Computed values

r2SCAN+rVV10 run on a 2-atom Ir cluster on α-cristobalite SiO2(101) with 2.4 OSiMe3 and 2.4 OH per nm², lowest form found, unreacted with the surface (remark: this method missed its lab check; may include a change of the surface itself; an atom lies within the surface; rests on an intact structure that is metastable against reacting with the surface) finished: E_b/n relative to isolated adatoms (positive = attractive) = 1.00 eV, E_(N−1) + E_1 − E_N (adsorbed clusters and isolated adatom) = 2.01 eV, energy per atom relative to the bulk metal = 4.73 eV, average binding energy per atom of the supported cluster, free-atom reference (positive = bound) = 2.85 eV